First-principles data

| crystal | space group | system | theory | density of states within about 0.2 eV of the Fermi level [states/eV per atom] |
|---|---|---|---|---|
| (010) Sc4CN surface | C2/m | 4.9 Å slab | HSE06 | 0.501 |
| purple plague (AuAl2) | Fm-3m | (311) face, 16.3 Å slab | HSE06 | 0.345 |